[PBEsol] PtRb2O2 in Immm: transverse elastic wave velocity in the polycrystal = 1.875 km/s, Debye temperature from elastic constants = 239.3 K
[HSEsol+SOC] GaZn2AgBa in Imm2, at a pressure of 2 GPa: N(E) within ~0.2 eV of EF = 0.349 states/eV per atom
[PBEsol] MgBa2S2Br2 in I4/mmm: Debye temperature from elastic constants = 226.8 K
[LAK] ScIr2Al3 in P6/mmm: N(E) within ~0.2 eV of EF = 0.586 states/eV per atom
[PBEsol] B3As2Sb in Imm2: formation energy per atom = 0.13 eV per atom
[PET-OMAD-S (machine-learned potential)] In3As2Sb in I-4m2: elastic constant C44 = 29.39 GPa, Poisson's ratio (Voigt–Reuss–Hill average) = 0.302, Vickers hardness predicted by an empirical model = 3.294 GPa, aggregate compressional wave velocity VP = 3.700 km/s, transverse elastic wave velocity in the polycrystal = 1.969 km/s, Debye temperature from elastic constants = 210.1 K
[LDA] ordered InP0.25As0.25Sb0.5 in P-4m2: Hill-averaged shear modulus GH = 24.43 GPa, E_VRH = 63.69 GPa, elastic constant C11 = 91.14 GPa, elastic constant C12 = 28.60 GPa, elastic constant C13 = 42.90 GPa, elastic constant C33 = 75.53 GPa
[PBEsol] VAu3Te4 in P-43m (remark: doubtful): static dielectric constant ε0 = 15.8
[r2SCAN] Al3GaN3As in Cm, at a pressure of 4 GPa (remark: without LO-TO splitting): ω_max(Γ) = 666 cm-1
[PBEsol] ordered GaP0.25As0.5Sb0.25 in I-4: CBM effective mass = 0.03 m0
[MACE-MPA-0 (machine-learned potential)] ordered HfTiGe0.5Si0.5 in P4mm: bulk modulus B = 150 GPa
[PBEsol] Ga3PdIr2 in P4/mmm (remark: without LO-TO splitting): ω_max(Γ) = 245 cm-1